Within DFT (PBEsol), MoV6 in R-3, rhombohedral is found to have a volume of 13.3 Å³/atom.